crystal & symmetry & case & functional & remark & result \\
\hline
reaction NH* + O* → OH* + N* on Si-terminated Mo3Si(110) & - & - & harmonic transition-state theory on optB88-vdW//rev-vdW-DF2 & the same calculation in rev-vdW-DF2 missed its lab check on barriers & log10(k_f/s⁻¹) at 200 °C, per site at unit coverages 6.1; log10(k_f/s⁻¹) at 300 °C, per site at unit coverages 7.3; log10(k_f/s⁻¹) at 400 °C, per site at unit coverages 8.2; base-10 logarithm of the per-site reverse rate constant in s⁻¹ at 300 °C and unit coverages 12.4 \\
clean TiN(100) surface & - & Si atom (bonded to H and 3 Cl, and to N of the surface) of intact adsorbed SiHCl3, surface concentration Γ = 0.86 nm⁻² & RPBE ΔSCF on r2SCAN+rVV10 geometries & not checked against measurements; at best metastable, as a reacted form is lower & vacuum-referenced Si 2p3/2 BE shift (WF of the adsorbate-free surface added) from Si coordinated to H and 3 Cl in SiHCl3 vapor -4.91 eV \\
tBuNH2 adsorbed on hydroxylated monoclinic HfO2(-111), with 2.3 terminal OH and 2.3 bridging OH per nm² & - & molecular adsorption, coverage 0.76 nm⁻² & ωB97M-V//r2SCAN+rVV10 & not checked against measurements & adsorbate binding energy E_b (more negative = stronger binding) -1.66 eV \\
CH3NH2/Ru(0001) adsorption system & - & - & detailed balance with unit sticking on r2SCAN+rVV10//rev-vdW-DF2 & the same calculation in rev-vdW-DF2 missed its lab check on binding energies & log10(k_d/s⁻¹) for desorption at 200 °C 1.3; log10(k_d/s⁻¹) for desorption at 300 °C 3.9; log10(k_d/s⁻¹) for desorption at 400 °C 5.7 \\
gas-phase dissociative ionization e⁻ + SnH3(iPr) → SnH2(iPr)⁺ + H + 2 e⁻ & - & - & B2GP-PLYP-D3(BJ)//ωB97X-D3(BJ) & not checked against measurements & thermochemical reaction threshold ΔE(0 K) 10.00 eV \\
α-aluminum(III) oxide & #167 & iron at an interstitial site, charge -1, spin 1/2, about C1 symmetry, nucleus: O with 3 Al at 1.73 to 1.87 Å, 2.77 Å from the atom with the most spin & DD-PBE0 on HSE06 geometries & this charge is never the stable one & Fermi contact hyperfine coupling a_iso of ¹⁷O 73.5 MHz; ¹⁷O axial hyperfine parameter b with A∥ = a + 2b 4.75 MHz; Voronoi spin population of the atom -0.046 electrons \\
(Sc, Nb) co-doped SrTiO3 perovskite (1 Sc and 1 Nb on Ti sites per 8 f.u.) & - & minimum-energy configuration among those examined, symmetry P1, at zero applied stress & r2SCAN+rVV10 & not checked against measurements; functionals give different space groups & fractional contribution of oxygen to the valence band edge 0.97; normalised weight w_Ti at the conduction band edge 0.74; normalised weight w_Nb at the conduction band edge 0.19; normalised weight w_O at the conduction band edge 0.05 \\
Si2H6(a) → SiH3SiH2(a) + H(a) on Si-terminated t-MoSi2(112) predosed to a coverage of 7.3 O atoms/nm² & - & slab area 1.24 × 10⁻¹⁴ cm² per cell & r2SCAN+rVV10//rev-vdW-DF2 & not checked against measurements; the surface itself rearranges; the layer rearranges into a lower form than its reference; the layer has a lower arrangement that the search missed; may include a further rebuilding of the surface & reaction energy E_rxn, non-interacting separate adsorbates -0.93 eV \\